- MgMnF6 (space group P-31c): r²SCAN+U formation energy -3.0 eV atom⁻¹
- ScZrPdZn (space group P4mm, #99): r2SCAN formation energy -0.6 eV atom⁻¹
- barium metatantalate (space group C2/m, #12): r2SCAN formation energy -3.2 eV atom⁻¹
- Rb2LiGa3F12 (space group R-3m, #166): r2SCAN formation energy -3.0 eV atom⁻¹